DFT results

TiTaWAl [P4mm], (110) face, slab thickness = 11.5 Å by LDA → work function 5.0 eV